At the HSE06 level, Pb on C's site in 3C-SiC in F-43m (charge +3, 3 unpaired electrons) (remark: its small supercell probably lowers the symmetry; from a small supercell, whose images affect the defect strongly) shows a distance from Pb to Si (the 4 nearest Si) of 2.40 Å and a stretching force constant between Pb and Si (the 4 nearest Si) of 12.7 eV/Å².